Calculated properties

## β-Si<sub>3</sub>N<sub>4</sub>(0001) (6.0 NH<sub>2</sub>/nm², 6.0 NH/nm²), O atom (bonded to C and Ti; accepting an H bond from N; one of 4 alike) of intact adsorbed Ti(OiPr)4, coverage 0.67 × 10¹⁴ cm⁻²
PBEsol ΔSCF on r²SCAN+rVV10 geometries results
remark: not checked against measurements
core-level O 1s binding-energy shift (relative to O bonded to C and Ti in gaseous Ti(OiPr)4): -1.69 eV

## amorphous InGaZnO4 with 6.9 OH per nm², O atom (bonded to H and C; accepting an H bond from O, donating an H bond to O) of intact adsorbed HCOOH, coverage 0.86 per nm²
HSE06 ΔSCF on r²SCAN+rVV10 geometries results
remark: not checked against measurements; one small patch, and a learned potential made the glass; the surface is metastable, as it has a lower form
O 1s core-level shift with respect to the O atom bound to H and C in gaseous HCOOH: -2.43 eV

## Si(100)-(2×1), with one H on each dimer atom, O atom (in C4H9O; bonded to C, and to Si of the surface) of reacted butanal (turned into C4H9O (with H from the slab, on Si)), coverage 0.85 per nm²
r²SCAN ΔSCF on r²SCAN+rVV10 geometries results
remark: not checked against measurements; other products may be lower
core-level O 1s binding-energy shift (relative to O bonded to C in gaseous butanal): -2.02 eV
initial-state part of the O 1s shift (relative to O bonded to C in gaseous butanal): 0.32 eV
final-state (screening) part of the O 1s shift (relative to O bonded to C in gaseous butanal): -2.34 eV

## a-InGaZnO (In:Ga:Zn = 1:1:4), O atom (neighbours Zn at 1.94 Å (which has 4 O), In at 2.07 Å (5 O), In at 2.11 Å (5 O); 2.54 Å from the defect) at interstitial H (charge -1; as H on metal; nearest metals Ga at 1.6 Å, In at 2.2 Å, Zn at 2.5 Å, In at 3.4 Å and Ga at 3.5 Å)
r²SCAN ΔSCF results
remark: not checked against measurements; a learned potential made the glass; usually not the lowest form at this charge; includes a lasting rearrangement of the glass; without the cell's charged background, about 0.2 eV higher per unit of positive charge
O 1s core-level binding energy shift relative to the O average in the defect-free film: -0.58 eV

## clean RuAl(110), O atom (in Cl3OW; bonded to W, and to Al of the surface) of reacted WOCl4 (split into Cl3OW (on Al and Ru) and Cl (on Al and Ru)), coverage 1.00 × 10¹⁴ cm⁻²
r²SCAN ΔSCF on r²SCAN+rVV10 geometries results
remark: not checked against measurements; other products may be lower
O 1s core-level shift (CLS) from O bound to W in gas-phase WOCl<sub>4</sub> after conversion to the vacuum scale by adding the adsorbate-free surface's work function: -3.84 eV
initial-state term of ΔE<sub>B</sub>(O 1s) relative to O attached to W in WOCl<sub>4</sub> gas, after adding the work function Φ of the adsorbate-free surface: -1.30 eV
O 1s BE shift due to final-state effects, referenced to O bound to W in WOCl<sub>4</sub> vapor (WF of the adsorbate-free surface added to the BE): -2.54 eV

## amorphous In-Ga-Zn oxide (In:Ga:Zn = 1:1:2), O atom (of a hydroxyl; neighbours Ga at 1.88 Å (which has 4 O), Zn at 1.99 Å (3 O); H at 0.983 Å; 0.98 Å from the defect) at an O vacancy holding two H (charge +2; as one H on metal and a hydroxyl; the missing O was bonded to 2 In and 2 Zn; nearest metals Zn at 1.8 Å, In at 2.1 Å, In at 2.4 Å, Zn at 3.0 Å and Ga at 3.4 Å)
HSE06 ΔSCF on r²SCAN geometries results
remark: a learned potential made the glass; without the cell's charged background, about 0.2 eV higher per unit of positive charge
O 1s core-level binding energy shift relative to the O average in the defect-free film: 1.48 eV

## rutile tin dioxide (P4<sub>2</sub>/mnm, No. 136), Hg<sub>Sn</sub>, charge -2, atom: O with 2 Sn at 1.97 to 1.98 Å and 1 Hg at 2.29 Å, 2.3 Å from the defect
HSE06 ΔSCF on r²SCAN geometries results
remark: such values missed their lab check
binding-energy shift of the O 1s photoemission peak from its position in the defect-free material: -1.66 eV

## hydroxylated monoclinic HfO<sub>2</sub>(-111) surface (2.3 terminal OH/nm², 2.3 bridging OH/nm²), O atom (in C2H6HfO2; bonded to C and Hf) of the adsorbed product of the step O-H* + O-Hf(OMe)3* → (O)2Hf(OMe)2* + MeOH (earlier: Hf(OMe)4 monomer binds at O-H and loses OMe as MeOH), coverage 0.76 × 10¹⁴ cm⁻²
HSE06 ΔSCF on r²SCAN+rVV10 geometries results
remark: not checked against measurements; the product may have lower forms
O 1s CLS vs. the central O of C–O–Hf in gaseous Hf(OMe)4: -0.23 eV

## amorphous In-Zn-O with In:Zn = 5:1, O atom (of a hydroxyl; neighbours In at 2.13 Å (which has 6 O), In at 2.42 Å (5 O), In at 2.50 Å (6 O), In at 2.62 Å (5 O); H at 1.014 Å; 1.01 Å from the defect) at interstitial H (charge -1; as a hydroxyl; nearest metals In at 2.5 Å, In at 2.6 Å, In at 2.6 Å, In at 2.7 Å and In at 3.0 Å)
HSE06 ΔSCF on r²SCAN geometries results
remark: a learned potential made the glass; it may ionize in a larger cell; metals trap two of the electrons, and in HSE06 such forms are almost never as stable as charge +1; includes a lasting rearrangement of the glass; without the cell's charged background, about 0.2 eV higher per unit of positive charge
O 1s core-level binding energy shift relative to the O average in the defect-free film: 0.38 eV

## anatase TiO2 (I41/amd), vacancy of Ti, charge -4, atom: O with 2 Ti at 1.79 to 1.80 Å, 2.3 Å from the defect
HSE06 ΔSCF on r²SCAN geometries results
remark: such values missed their lab check
binding-energy shift of the O 1s photoemission peak from its position in the defect-free material: -0.97 eV

## (101)-oriented α-cristobalite SiO<sub>2</sub> with a single-silanol surface concentration of 4.9 × 10¹⁴ cm⁻², O atom (in Cl3H2HfO3Si; bonded to Si and Hf) of the adsorbed product of the step Hf-O-H* + SiCl4 → Hf-O-SiCl3* + HCl (earlier: HfCl4 binds at O-H and loses Cl as HCl, then H2O replaces the grafted group's Cl with OH, releasing HCl (three times)), coverage 0.61 × 10¹⁴ cm⁻²
HSE06 ΔSCF on r²SCAN+rVV10 geometries results
remark: not checked against measurements; the product may have lower forms
shift in O 1s core ionisation energy relative to oxygen attached to 2 H in H<sub>2</sub>O gas: -2.58 eV

## a-InGaZnO (In:Ga:Zn = 3:1:2), O atom (of a hydroxyl; neighbours Ga at 1.92 Å (which has 5 O), Zn at 1.94 Å (5 O); H at 0.988 Å; 0.99 Å from the defect) at an O vacancy holding two H (charge +2; as one H on metal and a hydroxyl; the missing O was bonded to 2 In and 1 Ga; nearest metals In at 2.1 Å, In at 2.4 Å, Ga at 2.4 Å, Ga at 3.2 Å and Zn at 3.5 Å)
r²SCAN ΔSCF results
remark: a learned potential made the glass; without the cell's charged background, about 0.2 eV higher per unit of positive charge
O 1s core-level binding energy shift relative to the O average in the defect-free film: 1.30 eV

## amorphous In-Ga-Zn oxide (In:Ga:Zn = 4:1:1), O atom (neighbours In at 2.10 Å (which has 6 O), In at 2.11 Å (5 O), Zn at 2.14 Å (4 O), In at 2.18 Å (4 O); 2.7 Å from the defect) at an O vacancy (charge 0; the missing O was bonded to 3 In and 1 Zn; nearest metals Zn at 1.9 Å, In at 2.0 Å, In at 2.1 Å, In at 2.3 Å and In at 3.7 Å)
LAK ΔSCF on r²SCAN geometries results
remark: not checked against measurements; a learned potential made the glass; it may ionize in a larger cell
O 1s core-level binding energy shift relative to the O average in the defect-free film: 0.09 eV

## non-crystalline HfO<sub>2</sub> layer over a non-crystalline Al<sub>2</sub>O<sub>3</sub> underlayer, O atom (bonded to 3 Hf at 2.03 to 2.24 Å; 1.8 Å from the defect's centre; 2.5 Å into the amorphous HfO2 from the interface) at an O vacancy (charge +1; spin moment 1 μB; 4.1 Å into the amorphous HfO2 from the interface) in a stack
PBEsol ΔSCF on HSE06 geometries results
remark: atoms' shifts narrowly missed their lab check; one small model of the interface; the mean of any spin-split line; includes a wider rearrangement of the stack
O 1s binding energy shift relative to the average inside the defect-free amorphous HfO<sub>2</sub>: 0.61 eV

## SiO<sub>2</sub>-covered Si(001) (model #3), O atom (bonded to 2 Si at 1.60 Å with an angle of 163°; 5.5 Å from the defect's centre; 3.6 Å into the amorphous SiO2 from the interface) at interstitial H (charge +1; 4.8 Å into the amorphous SiO2 from the interface) in a stack
HSE06 ΔSCF results
remark: atoms' shifts narrowly missed their lab check; one small model of the interface
O 1s chemical shift relative to the same atom in the absence of the defect: 0.55 eV

## metal-insulator-metal stack (monoclinic HfO<sub>2</sub>(001), TaN(001) electrodes), O atom (bonded to 3 Hf at 2.00 to 2.12 Å; 3.4 Å into the monoclinic HfO2(001) from the electrode's outer plane) in a stack
PBEsol ΔSCF on r²SCAN geometries results
remark: atoms' shifts narrowly missed their lab check; one small model of the interface; the stack has a lower, rebuilt form; the shift's zero is unsure by a few tenths of an eV
ΔE<sub>B</sub>(O 1s) relative to the m-HfO<sub>2</sub>(001) average taken 3–5.5 Å from the metal electrode: -0.36 eV
O 1s binding energy shift due to initial-state effects, relative to the line averaged over the region of monoclinic HfO<sub>2</sub>(001) lying 3 to 5.5 Å from the metal: -0.46 eV
contribution of final-state effects to the oxygen 1s core-level shift, measured from the mean line of atoms lying 3 to 5.5 Å from the metal in monoclinic HfO<sub>2</sub>(001): 0.10 eV

## a-InGaZnO (In:Ga:Zn = 2:2:1), O atom (of a hydroxyl; neighbours Zn at 1.91 Å (which has 4 O), Ga at 1.98 Å (5 O), Zn at 2.46 Å (5 O); H at 0.995 Å; 1.0 Å from the defect) at interstitial H (charge -1; as a hydroxyl; nearest metals Zn at 2.3 Å, Zn at 2.4 Å, Ga at 2.7 Å, Zn at 2.7 Å and Ga at 2.7 Å)
LAK ΔSCF on r²SCAN geometries results
remark: a learned potential made the glass; the structure isn't a minimum in HSE06; metals trap two of the electrons, and in HSE06 such forms are almost never as stable as charge +1; without the cell's charged background, about 0.2 eV higher per unit of positive charge
O 1s core-level binding energy shift relative to the O average in the defect-free film: 0.62 eV

## romarchite (tin monoxide), V<sub>O</sub>, charge 0, atom: O with 4 Sn at 2.22 to 2.24 Å, 2.7 Å from the defect
HSE06 ΔSCF on r²SCAN geometries results
remark: such values missed their lab check
binding-energy shift of the O 1s photoemission peak from its position in the defect-free material: -0.04 eV

## HfO<sub>2</sub> film on the Si(001) substrate, O atom (bonded to 3 Hf at 2.10 to 2.14 Å; 3.4 Å from the defect's centre; 2.3 Å into the amorphous HfO2 from the interface) at a Si dangling bond (backed by three Si) with P in place of the Si (charge 0; 0.5 Å into the Si from the interface) in a stack
r²SCAN ΔSCF on HSE06 geometries results
remark: atoms' shifts narrowly missed their lab check; one small model of the interface
O 1s chemical shift relative to the same atom in the absence of the defect: -0.01 eV

## (001)-oriented monoclinic HfO<sub>2</sub> on amorphous SiO<sub>2</sub>, O atom (bonded to 3 Hf at 2.03 to 2.24 Å; 2.2 Å from the defect's centre; 2.9 Å into the monoclinic HfO2 from the interface) at an O vacancy (charge +2; 1.8 Å into the monoclinic HfO2 from the interface) in a stack
HSE06 ΔSCF results
remark: atoms' shifts narrowly missed their lab check; one small model of the interface; atoms move off their sites
O 1s chemical shift relative to the same atom in the absence of the defect: 0.79 eV

## non-crystalline Al<sub>2</sub>O<sub>3</sub> layer over a non-crystalline SiO<sub>2</sub> underlayer, O atom (bonded to 1 Si at 1.59 Å and 1 Al at 1.78 Å with an angle of 132°; 2.7 Å from the defect's centre; 1.3 Å into the amorphous SiO2 from the interface) at an O vacancy (charge 0; 1.2 Å into the amorphous Al2O3 from the interface) in a stack
PBEsol ΔSCF on HSE06 geometries results
remark: atoms' shifts narrowly missed their lab check; one small model of the interface
O 1s chemical shift relative to the same atom in the absence of the defect: -0.31 eV
initial-state contribution to the O 1s core-level shift relative to the same atom without the defect: -0.03 eV
ΔE<sub>B</sub>^final(O 1s), screening term only, vs. the same atom without the defect: -0.28 eV

## a-InGaZnO (In:Ga:Zn = 2:1:1), hydroxyl's O at an O vacancy holding two H (charge +2)
LAK ΔSCF on r²SCAN geometries results
remark: a learned potential made the glass; without the cell's charged background, about 0.2 eV higher per unit of positive charge; some sites include a lasting rearrangement of the glass
O 1s BE shift vs. the defect-free film's O mean (average of 7 sites): 1.84 eV
lowest O 1s core-level shift among 7 sites, relative to the mean O 1s binding energy of the defect-free film: 1.33 eV
shift in O 1s core-electron binding energy (ΔCEBE) from the O average of the film without defects, maximum of 7 sites: 2.27 eV

## non-crystalline Al<sub>2</sub>O<sub>3</sub> layer over a non-crystalline InGaZn<sub>4</sub>O<sub>7</sub> underlayer, O atom (bonded to 3 Al at 1.73 to 2.01 Å; 1.4 Å from the defect's centre; 2.3 Å into the amorphous Al2O3 from the interface) at an O vacancy with added 2 H (charge +2; 1.4 Å into the amorphous Al2O3 from the interface) in a stack
r²SCAN ΔSCF on HSE06 geometries results
remark: atoms' shifts narrowly missed their lab check; one small model of the interface; includes a wider rearrangement of the stack; includes this model's interface dipole
O 1s binding energy shift relative to the average inside the defect-free amorphous InGaZn<sub>4</sub>O<sub>7</sub>: 1.12 eV

## amorphous HfO2 on amorphous InGa3Zn2O8, O atom (bonded to 1 Zn at 2.06 Å and 3 Hf at 2.15 to 2.20 Å; 4.7 Å from the defect's centre; 2.6 Å into the amorphous HfO2 from the interface) at an O vacancy (charge +2; 5.8 Å into the amorphous HfO2 from the interface) in a stack
HSE06 ΔSCF results
remark: atoms' shifts narrowly missed their lab check; one small model of the interface; includes this model's interface dipole
O 1s binding energy shift relative to the average inside the defect-free amorphous InGa<sub>3</sub>Zn<sub>2</sub>O<sub>8</sub>: 0.16 eV